First-principles data

| formula | space group | system | method | remark | effective mass of electrons [m₀] |
|---|---|---|---|---|---|
| MgSc<sub>2</sub>Se<sub>2</sub>Te<sub>2</sub> | C2 | on the lattice of MgAl2Se2Te2 | r²SCAN | - | 1.42 |
| NiO | R-3m | +1.5% uniaxial strain along [1-100], other dimensions held | TM | doubtful | 1.00 |
| C<sub>22</sub>H<sub>24</sub>S<sub>4</sub> | P-1 | - | HSE06+D3(BJ) | doubtful: the cell isn't fully relaxed | 6.58 |
| Bi<sub>2</sub>OS<sub>2</sub> | P4/nmm | -1.5% biaxial strain in the (001) plane | rev-vdW-DF2 | - | 0.22 |